DFT results

formula & space group & functional & remark & mixing energy relative to Hf$_{2}$Ir$_{2}$CoNiAl$_{2}$ and Hf$_{2}$Ir$_{2}$CoNiGa$_{2}$ in the P$\bar{4}$m2 structure [meV atom⁻¹] \\
\hline
orthorhombic GaAlNiCoIr2Hf2 & I2_12_12_1 & TM & doubtful: it includes the strain energy of another functional's geometry & -2.068 \\